Simulation summary

With DFT-PBEsol, we obtain for the (10-10) surface of rhombohedral MgY4Zn2Al (R-3m, #166) (5.9-Å-thick slab) a density of states N(E) averaged over approximately E_F ± 0.2 eV of 1.096 states/eV per atom.

Calculations on cubic ordered Mg0.5Zn0.5La (Fm-3m, #225) with DFT-r2SCAN yield a density of states N(E) averaged over approximately E_F ± 0.2 eV of 0.969 states/eV per atom and a ⟨v_F⟩ of 3.517 10⁵ m/s.